Calculated properties

Task: estimate the r2SCAN meta-GGA result for Sr2HfZrO6 (Fm-3m).
Answer: energy spacing of the two uppermost valence bands 0.00 eV